Compound	Space group	Method	Remark	YAlO$_{3}$–GaAlO$_{3}$ mixing energy (R$\bar{3}$c endmembers as reference) [meV/atom]
Al$_{2}$GaYO$_{6}$	R32, #155	DFT-PBE	doubtful: the cell and its end members may not have kept one structure	65.40